1. AlGa3Ni4 (No. 123): DFT (r2SCAN) states at the Fermi level 0.40 per eV per atom